Computed values

crystal & symmetry & case & theory & remark & ¹⁷O HFC principal value A$_{ii}$ (lowest in magnitude) [MHz] & ¹⁷O A-tensor eigenvalue of intermediate magnitude [MHz] & ¹⁷O A-tensor eigenvalue of largest magnitude [MHz] & core-polarization contribution to the ¹⁷O isotropic hyperfine coupling constant [MHz] \\
\hline
anatase TiO$_2$ & - & Mn$_\text{Ti}$ defect, charge +1, spin 2, about Cs symmetry, nucleus: O with 1 Mn at 1.88 Å and 2 Ti at 1.95 to 2.02 Å, 1.88 Å from the atom with the most spin, mean of 2 alike & HSE06 & a lower, rearranged state exists; a state with opposed spins is lower; the ground state is unsure & -2.06 & 3.68 & -10.3 & 2.44 \\
baddeleyite (ZrO$_2$) & - & Cl$_\text{O}$–O$_\text{i}$ complex, charge -2, spin 1/2, on the O site with 3 Zr at a mean 2.09 Å, about C1 symmetry, nucleus: O with 3 Zr at 2.10 to 2.19 Å and 1 O at 2.37 Å, part of the defect, 3.4 Å from the atom with the most spin & HSE06 & - & -2.35 & -2.47 & -5.04 & 0.50 \\
monoclinic HfO2 & P21/c & Lu on Hf's site next to interstitial Cu, charge +1, spin 1/2, about C1 symmetry, nucleus: O with 1 Cu at 1.92 Å and 3 Hf at 2.14 to 2.21 Å, 1.92 Å from the atom with the most spin & HSE06 & - & -24.0 & -24.3 & -73.1 & 13.0 \\
α-Al$_2$O$_3$ & R$\bar{3}$c, no. 167 & C$_\text{Al}$–Zn$_\text{Al}$ complex, charge +1, spin 1/2, about C1 symmetry, nucleus: O with 2 Al at 1.83 to 1.91 Å and 1 Zn at 1.94 Å, with the most spin & HSE06 & - & 71.0 & 71.9 & -297 & 103 \\
HfSiO4 & I41/amd & Sc on Hf's site, charge 0, spin 1/2, about C1 symmetry, nucleus: O with 1 Si at 1.61 Å and 2 Hf at 2.12 to 2.26 Å, 2.63 Å from the atom with the most spin & HSE06 & a lower, rearranged state exists & 4.92 & 5.02 & -16.3 & 5.76 \\
tetragonal SrTiO3 & I4/mcm & Al on Ti's site next to interstitial H, charge +1, spin 1/2, about C1 symmetry, nucleus: O with 2 Ti at 1.93 to 2.00 Å and 2 Sr at 2.65 to 2.66 Å, 2.8 Å from the atom with the most spin & HSE06 & some of the distortion may be the host's own & -1.04 & -1.08 & -19.0 & 5.14 \\
B1 MgO & - & N$_\text{O}$–Ti$_\text{Mg}$ complex, charge +2, spin 1/2, about C2v symmetry, nucleus: O with 6 Mg at 2.05 to 2.11 Å, 3.05 Å from the atom with the most spin, mean of 4 alike & HSE06 & - & 1.17 & 1.18 & -2.98 & 0.91 \\
wurtzite ZnO & P6$_3$mc, no. 186 & S$_\text{O}$–v$_\text{O}$ complex, charge +1, spin 1/2, about Cs symmetry, nucleus: O with 4 Zn at 1.93 to 1.99 Å, 3.49 Å from the atom with the most spin, mean of 2 alike & HSE06 & this charge is never the stable one & -16.0 & -16.1 & -32.3 & 4.21 \\
ordered Hf$_{0.5}$Zr$_{0.5}$O$_2$ & Pc, no. 7 & N$_\text{O}$–Ta$_\text{Hf}$ complex, polar orthorhombic phase, Hf and Zr in alternate (001) planes, charge +1, spin 1/2, on the O site with 2 Hf and 1 Zr at a mean 2.11 Å, about C1 symmetry, nucleus: O with 1 Ta at 2.07 Å, 1 Hf at 2.08 Å and 1 Zr at 2.20 Å, 2.64 Å from the atom with the most spin & HSE06 & this charge is never the stable one & -1.52 & -1.77 & -20.8 & 5.12 \\
rutile GeO$_2$ & P4$_2$/mnm, no. 136 & W$_\text{Ge}$ defect, charge +1, spin 1/2, about D2h symmetry, nucleus: O with 3 Ge at 1.87 to 1.91 Å, 4.42 Å from the atom with the most spin, mean of 8 alike & HSE06 & - & -0.58 & -0.59 & -1.79 & 0.22 \\
hexagonal La2O3 & P-3m1 & Mn on La's site, charge 0, spin 2, about C1 symmetry, nucleus: O with 3 La at 2.28 to 2.34 Å, 3.15 Å from the atom with the most spin & HSE06 & - & -0.82 & -0.83 & -3.06 & 0.38 \\